First-principles data

Fr3RbCuAg3 (space group Fmmm); DFT (PBEsol); transverse elastic wave velocity in the polycrystal 1.000 km s⁻¹; Debye temperature Θ_D from the average sound velocity 97.45 K
GeInPt5 (space group P4/mmm); r2SCAN+SOC; DOS near E_F (about ±0.4 eV) 0.442 states/eV per atom
Bi8Pd3Pt (space group R-3), silver at the bismuth position (next to 1 Bi and 3 Pd), 1 out of 16; HSE06 hybrid DFT; substitution energy E_sub 1.0 eV
Ga10PdSr2 (space group I4/mmm); SG4 (remark: doubtful: it includes the strain energy of another functional's geometry); formation energy from the elements -0.5 eV per atom
AgGaHg2S2Se2 (space group Fmm2); DFT (PBEsol); shear modulus (VRH average) 16.82 GPa; isotropic Young's modulus in the Voigt–Reuss–Hill (VRH) scheme 46.14 GPa; max. Γ phonon freq. (computed cell) 309.9 cm-1; excess enthalpy over a mechanical mixture of I-42m AgHg2GaSe4 and I-42m AgHg2GaS4 5.690 meV/atom; polycrystalline Poisson's ratio ν (Hill average) 0.371; longitudinal wave velocity of the polycrystalline aggregate 3.504 km s⁻¹
GaI5Na4(100) surface (space group C2/m), 6.6-Å-thick slab; r2SCAN meta-GGA; surface energy 0.3 J m⁻²
C2Hf2NTa(11-20) surface (space group P3m1), 4.8-Å-thick slab; optB88-vdW; DOS near E_F (about ±0.2 eV) 0.475 states/eV per atom
AgAl2Cu (space group P3m1), indium at the aluminum position (next to 3 Ag and 9 Al), 1 out of 18; vdW-DF3-opt2 (remark: doubtful: it includes the strain energy of another functional's geometry); substitution energy E_sub 0.7 eV
Ag3Pd3Sn2 (space group Pmm2); BLYP; DOS near E_F (about ±0.4 eV) 0.395 states/eV per atom
As2Ta9Te16 (space group P1), distant dopant pair; rMS-RPBEl; DOS near E_F (about ±0.4 eV) 0.418 states/eV per atom
SbScTe(100) surface (space group I4/mmm), 8.3-Å-thick slab; r2SCAN meta-GGA; average distance from each atom to its closest neighbor 2.870 Å; film thickness measured between the outermost atomic centers 6.935 Å; shortest interatomic distance 2.836 Å
ordered Mg0.5Cd0.5S0.5Se0.5(11-20) surface (space group P3m1), 8.3-Å-thick slab; PET-MAD-S 1.6+D3(BJ) (machine-learned potential); surface energy 0.6 J m⁻²
FeSc2Si2 (space group C2/m), aluminum at the silicon position (3-fold site), 1 out of 12; vdW-DF2; DOS near E_F (about ±0.4 eV) 0.705 states/eV per atom
LaMgNO (space group Pca2_1), neutral copper at an interstitial site, periodic cell with 32 atoms; HSE06 hybrid DFT; calculated widest DOS gap near the Fermi level E_F 1.726 eV; calculated energy separation between the highest filled and lowest empty states 0.000 eV
Na5PuO6 (space group C2/m), F substituting for O (site 1 of 2), 1 in 18; r2SCAN meta-GGA; net spin magnetization integrated over the cell 4 μ_B; max. atomic spin moment m_s 2.418 μ_B
Ca2YGa6 (space group P6/mmm); HSE06 hybrid DFT (remark: doubtful: it includes the strain energy of another functional's geometry); formation energy from the elements -0.6 eV per atom
Ag2CdSnTe4 (space group I-42m), selenium at the tellurium position, 1 out of 16; PET-OMat-S (machine-learned potential); substitution energy E_sub -0.2 eV
NbAu2 (space group P6/mmm), Sn substituting for Nb, 1 in 9; TASK; DOS near E_F (about ±0.4 eV) 0.431 states/eV per atom
Cu2ZnAl2 (space group Pmmn), (100) surface, 8.1 Å film; HSE06 hybrid DFT; calculated band gap 0.0 eV
NiO4Te(110) surface (space group Imma), 8.5-Å-thick slab; HSE06 hybrid DFT (remark: not the ground state); total magnetic moment per atom 0.2 μ_B/atom
BiIn4Sb3Sn4 (space group P-43m); DFT (PBEsol); atomic volume 32 Å³/atom
Co2Ga4RuY (space group R-3m), zinc at the gallium position (13-fold site), 1 out of 16; BEEF-vdW (remark: doubtful: it includes the strain energy of another functional's geometry); substitution energy E_sub 0.6 eV
AgAlGa3 (space group P6_3mc); DFT-LDA (remark: doubtful); DOS near E_F (about ±0.4 eV) 0.338 states/eV per atom
Al3CoTa2(10-10) surface (space group P6_3/mmc), 4.4-Å-thick slab; PBEsol+SOC; calculated band gap 0.0 eV
Ga4PAs3 (space group Cm), C substituting for As (site 6 of 6), 1 in 12; DFT (PBEsol); substitution energy E_sub 2.5 eV
Ca2NPdRh (space group P4/mmm), neutral calcium-on-palladium antisite, supercell size: 40 atoms, reference: pure elements; r2SCAN+SOC (remark: doubtful: it includes the strain energy of another functional's geometry); ΔE_f 0.8 eV
Al2IrRh (space group Fm-3m); MACE-MPA-0 (machine-learned potential); atomic volume 14 Å³/atom
OII-HfO2, tin at the hafnium position, 1 out of 8; HSE06 hybrid DFT (remark: doubtful: it includes the strain energy of another functional's geometry); substitution energy E_sub 6.9 eV
Co2GeLaN (space group Cmcm); DFT (PBEsol); DOS near E_F (about ±0.4 eV) 0.802 states/eV per atom; spin polarization ratio near the Fermi energy 6.93 %; shear modulus (VRH average) 70.56 GPa; isotropic Young's modulus in the Voigt–Reuss–Hill (VRH) scheme 184.2 GPa; max. atomic spin moment m_s 0.298 μ_B; polycrystalline Poisson's ratio ν (Hill average) 0.305
InSSb (space group C2/m), 2D form, 1 monolayer; PET-OMat-S+D3(BJ) (machine-learned potential); cleavage energy E_cl 0.4 J m⁻²
CdTe(010) surface (space group Pbca), 4.6-Å-thick slab; HISS+SOC; ionization energy 6.2 eV [expt.: CdTe (F-43m): ionisation energy = 5.8 eV]
Co4IrNb (space group F-43m), neutral nitrogen at an interstitial site, supercell size: 24 atoms, reference: pure elements; r2SCAN meta-GGA; ΔE_f 1.4 eV